Simulation summary

r2SCAN+rVV10 gives LaCuSb2 (P4/nmm) a rms displacement along one axis at 298 K (La) of 0.085 Å, a rms displacement along one axis at 298 K (Cu) of 0.141 Å and a rms displacement along one axis at 298 K (Sb) of 0.100 Å.
r2SCAN+rVV10 predicts that scandium trichloride (R-3) (calculated at 600 K) has a median free path (heat carriers) of 6.8 nm, a median speed (heat carriers) of 2.2 km/s and a median lifetime (heat carriers) of 2.8 ps.
r2SCAN gives La2MnZnAs2O2 (P-4m2) (at 300 K) a lattice thermal conductivity (a) of 9.5 W/(m K), a lattice thermal conductivity (b) of 9.5 W/(m K) and a lattice thermal conductivity (c) of 4.1 W/(m K).
r2SCAN + spin-orbit coupling gives CB electrons in La2Pd2O5 (P4_2/m) a Seebeck coefficient at 900 K (doping 1e+18 per cm³) of -702 μV/K, a Seebeck coefficient at 900 K (doping 1e+19 per cm³) of -507 μV/K, a Seebeck coefficient at 900 K (doping 1e+20 per cm³) of -312 μV/K and a Seebeck coefficient at 900 K (doping 1e+21 per cm³) of -136 μV/K.
r2SCAN + spin-orbit coupling gives p-type transport in Ba3Sn2O7 (Cmmm) a Seebeck coefficient at 600 K (doping 1e+18 per cm³) of 793 μV/K, a Seebeck coefficient at 600 K (doping 1e+19 per cm³) of 595 μV/K, a Seebeck coefficient at 600 K (doping 1e+20 per cm³) of 399 μV/K and a Seebeck coefficient at 600 K (doping 1e+21 per cm³) of 221 μV/K.
r2SCAN predicts that Hf2GaC (P6_3/mmc) has a highest phonon energy of 79 meV.
r2SCAN+rVV10 gives InPSeS3 (P1) a percent change of axes for 1 percent of volume (a) of 0.42, a percent change of axes for 1 percent of volume (b) of 0.51 and a percent change of axes for 1 percent of volume (c) of 0.25.
HSE06 + spin-orbit coupling gives CB electrons in lithium hexathiohypodiphosphate (P-3m1) a highest power factor over relaxation time (with a coefficient of at least 100 microvolt per K, 300 K) of 13 ×10¹⁰ W/(m K² s).
r2SCAN + spin-orbit coupling predicts that CB electrons in Bi2TeO6 (Cmce) has a highest power factor over relaxation time (300 K) of 2.7 ×10¹⁰ W/(m K² s), a highest power factor over relaxation time (600 K) of 7.3 ×10¹⁰ W/(m K² s) and a highest power factor over relaxation time (900 K) of 14 ×10¹⁰ W/(m K² s).
r2SCAN predicts that tellurium(IV) oxide (P-1) has a mean longitudinal polar phonon of 59 meV.
r2SCAN gives α-silver gallate a Frohlich coupling (hole) of 1.5 and a Frohlich coupling (electron) of 0.75.
r2SCAN gives Ca3Cu2O5 (Immm) (calculated at 600 K) a lattice thermal conductivity of 3.9 W/(m K), an isotopically pure lattice thermal conductivity of 3.9 W/(m K), a lattice thermal conductivity in 100 nm grains of 3.4 W/(m K), a lattice thermal diffusivity of 1.2 mm²/s, an isochoric heat capacity of 3.25 MJ/(m³ K) and a heat capacity weighted anharmonic linewidth percent of frequency of 5.8.
r2SCAN predicts that KSbO2 (C2/c) has a static dielectric constant of 10.0.
r2SCAN gives Hf2Al3C4 (P6_3/mmc) a formation energy of -0.62 eV per atom.
r2SCAN+U predicts that CaCoSi2O6 pyroxene (calculated at 300 K) has a median free path (heat carriers) of 23 nm, a median speed (heat carriers) of 3.6 km/s and a median lifetime (heat carriers) of 5.8 ps.
r2SCAN predicts that Sm(SeO3)Cl (Pnma) has a hole Frohlich coupling of 8.20 and a mean longitudinal polar phonon of 42 meV.
r2SCAN predicts that beryllium diphosphide (P2_1/c) has a rms displacement along one axis at 0 K (Be) of 0.064 Å and a rms displacement along one axis at 0 K (P) of 0.046 Å.
r2SCAN predicts that Y(CN2)F (P2_1/m) (remark: without LO-TO splitting) has a highest zone-center phonon frequency of 2099 cm⁻¹.
r2SCAN gives Sr5BiNi2O10 (I4/mmm) a magnetisation of 0.047 T and a spin polarisation at Fermi level of 100 %.
r2SCAN+U gives Mn2O3F (Amm2) a mean phonon frequency (Mn) of 308 cm-1, a mean phonon frequency (O) of 463 cm-1 and a mean phonon frequency (F) of 317 cm-1.
r2SCAN gives La2N2S (C2/c) (at 300 K) a cubic forces at classical thermal displacements percent of harmonic of 16, a four phonon percent of heat carrying phonons scattering of 6 and a tunnelling percent of conductivity of 5.
r2SCAN gives LaPdIn4 (Cmcm) a resistivity at 300 K of 25.0 μΩ cm.
r2SCAN gives Zn2MnAl3S8 (R-3m) a mean phonon frequency (Zn) of 148 cm-1, a mean phonon frequency (Mn) of 199 cm-1, a mean phonon frequency (Al) of 277 cm-1 and a mean phonon frequency (S) of 264 cm-1.
r2SCAN predicts that Y2PSe (R-3m) has a resistivity at 300 K (a) of 16 μΩ cm and a resistivity at 300 K (c) of 24 μΩ cm.